First-principles data

Within r2SCAN+SOC, the neutral germanium self-interstitial in Cu4Sr2GeP3 (space group P-4m2) (40 atoms per supercell) is found to have a density of states within about 0.4 eV of the Fermi level of 0.281 states/eV per atom.
Pd2Au5Zn (space group Pbam) was studied in r2SCAN+rVV10, where its density of states within about 0.4 eV of the Fermi level equals 0.261 states/eV per atom.